{"compound": "SbNbS4", "space_group": "I-4", "method": "PBEsol", "cell length a [Å]": 5.524, "unit-cell parameter c [Å]": 10.90, "density [g/cm³]": 3.425, "average distance from each atom to its closest neighbor [Å]": 2.331}
{"compound": "CsMoF3", "space_group": "Pm-3m", "method": "PBEsol", "cell length a [Å]": 4.280, "density [g/cm³]": 6.056, "average distance from each atom to its closest neighbor [Å]": 2.317}
{"compound": "Hf4Co4Ge7", "space_group": "I4/mmm, No. 139", "system": "ε_biax = +1% in the (001) plane", "method": "PBE", "cell length a [Å]": 13.33, "unit-cell parameter c [Å]": 5.182, "density [g/cm³]": 10.51, "average distance from each atom to its closest neighbor [Å]": 2.549, "shortest bond length from Ge to its first coordination sphere [Å]": 2.446, "maximum distance from Ge to its first-shell neighbors [Å]": 3.142}
{"compound": "BiLi2AsF12", "space_group": "P-1, No. 2", "system": "ε_biax = +0.8% in the (001) plane", "method": "PBE", "cell length a [Å]": 5.394, "unit cell dimension b [Å]": 5.570, "unit-cell parameter c [Å]": 9.260, "density [g/cm³]": 3.782, "average distance from each atom to its closest neighbor [Å]": 1.913, "shortest bond length from As to its first coordination sphere [Å]": 1.767}